When LaY₆LuSi₈ [Cm] is calculated with rev-vdW-DF2 (remark: doubtful: it includes the strain energy of another functional's geometry), the energy of mixing from LaY3Si4 and Y3LuSi4 in the Cm structure is -3.196 meV/atom.